Calculated properties

a free-standing (100) film of 6 cation layers cut from polar orthorhombic (Pca21) HfO2, polar axis c, with 2 HF taken up on each face per 25 Å² cell
functional: HSE06 on r2SCAN+rVV10 geometries
remark: not checked against measurements; the bare film is only metastable; sensitive to the arrangement of H
ionisation energy minus that of the adsorbate-free film (taken from the bulk valence band edge, mean of both sides): -0.39 eV